* Ga6In3AlP10 (space group P1): hybrid DFT (HSE06) mass density 4.173 g/cm3, mean nearest-neighbour distance 2.389 Å, cell length a 6.841 Å, unit-cell edge length b 6.844 Å, unit-cell edge length c 10.48 Å, average bond length from In to its 4 closest atoms 2.525 Å
* AlGaNb2O8 (space group P-1): DFT (r2SCAN) mass density 5.496 g/cm3, mean nearest-neighbour distance 1.904 Å, cell length a 4.576 Å, unit-cell edge length b 5.517 Å, unit-cell edge length c 9.829 Å, average bond length from Al to its 6 closest atoms 1.924 Å
* MoCrSm2O8 (space group I-4m2): DFT (PBEsol) mass density 5.444 g/cm3, mean nearest-neighbour distance 1.844 Å, cell length a 7.372 Å, unit-cell edge length c 6.472 Å, average bond length from Cr to its 4 closest atoms 1.696 Å, average bond length from Mo to its 4 closest atoms 1.770 Å
* ordered Sn0.5Si0.5 (space group P2_1): hybrid DFT (HSE06) mass density 5.052 g/cm3, mean nearest-neighbour distance 2.491 Å, cell length a 6.152 Å, unit-cell edge length b 7.562 Å, unit-cell edge length c 6.224 Å, conventional unit-cell parameter β 90.35 deg
* Al4SrBaGe4 (space group Cmmm): DFT (PBEsol) mass density 4.693 g/cm3, mean nearest-neighbour distance 2.756 Å, cell length a 5.999 Å, unit-cell edge length b 12.29 Å, unit-cell edge length c 5.982 Å, average bond length from Ba to its 16 closest atoms 3.553 Å
* Li2B2Se3S (space group C2): hybrid DFT (HSE06) mass density 3.760 g/cm3, mean nearest-neighbour distance 2.104 Å, cell length a 10.13 Å, unit-cell edge length b 5.629 Å, unit-cell edge length c 5.526 Å, conventional unit-cell parameter β 121.5 deg
* Li2NaTeF (space group P4/mmm): DFT (PBEsol) mass density 3.644 g/cm3, mean nearest-neighbour distance 2.357 Å, average bond length from Na to its 2 closest atoms 2.230 Å, average bond length from Li to its 2 closest atoms 2.165 Å
* InGa3Al8As12 (space group Cm): DFT (r2SCAN) mass density 4.281 g/cm3, mean nearest-neighbour distance 2.459 Å, cell length a 13.39 Å, unit-cell edge length b 12.12 Å, unit-cell edge length c 6.986 Å, conventional unit-cell parameter β 100.1 deg
* Ga4Ca3Sr3P8 (space group C2): hybrid DFT (HSE06) mass density 3.544 g/cm3, mean nearest-neighbour distance 2.564 Å, cell length a 12.91 Å, unit-cell edge length b 10.05 Å, unit-cell edge length c 6.571 Å, conventional unit-cell parameter β 90.31 deg
* CuAgBaSeS (space group C2/m): hybrid DFT (HSE06) mass density 5.925 g/cm3, mean nearest-neighbour distance 2.528 Å, cell length a 13.96 Å, unit-cell edge length b 6.042 Å, unit-cell edge length c 5.580 Å, conventional unit-cell parameter β 90.39 deg
* Tl3GaS4 (space group I422): DFT (r2SCAN) mass density 6.613 g/cm3, mean nearest-neighbour distance 2.759 Å, cell length a 7.723 Å, unit-cell edge length c 6.830 Å, average bond length from Tl to its 4 closest atoms 2.821 Å, average bond length from Ga to its 4 closest atoms 3.320 Å
* Cu2Hg4Al2Te3Se5 (space group Pm): DFT (r2SCAN) mass density 6.660 g/cm3, mean nearest-neighbour distance 2.518 Å, cell length a 7.051 Å, unit-cell edge length b 8.393 Å, unit-cell edge length c 7.420 Å, conventional unit-cell parameter β 90.29 deg